DFT results

Q: What does transition-state theory on rev-vdW-DF2//r2SCAN+rVV10 give for the reaction SiH3(NiPr2) → SiH2(NiPr2)* + H* (SiH3(NiPr2) = (diisopropylamino)silane) at a full inhibitor layer of butanethiol (bound by BuSH → C4H9S* + ½ H2; 5.7 per nm²), less one molecule per cell, on clean (0001) facet of Ru (1.57 nm² supercell, gas pressure 10 Pa) (remark: not checked against measurements; from a constrained structure, not a true saddle; other bonds change too; the top may be a constrained point on the way into the layer; with estimated vibrations)?
A: The log10(r_net / s⁻¹) per site at 150 °C, competing reactions neglected is -9.1, the log10(r_net / s⁻¹) per site at 250 °C, competing reactions neglected is -7.7 and the log10(r_net / s⁻¹) per site at 350 °C, competing reactions neglected is -6.7.

Task: estimate the transition-state theory on r2SCAN+rVV10 result for the reaction O-[C4H12NSi]* + AlMe2(OiPr) → O-AlMe(OiPr)* + [C4H12NSi]Me (AlMe2(OiPr) = isopropoxodimethylaluminium) at a full inhibitor layer of bis(dimethylamino)dimethylsilane (bound by SiMe2(NMe2)2 + H* → SiC4H12N* + C2H7N; 1.8 per nm²) on amorphous Al2O3 with 7.2 OH/nm² (1.11 nm² supercell, gas pressure 10 Pa) (remark: not checked against measurements; one patch of a glass that a learned potential made; the slab has a lower form; with estimated vibrations).
Answer: log10(r_net / s⁻¹) per site at 150 °C, competing reactions neglected -19.3, log10(r_net / s⁻¹) per site at 250 °C, competing reactions neglected -13.2 and log10(r_net / s⁻¹) per site at 350 °C, competing reactions neglected -10.4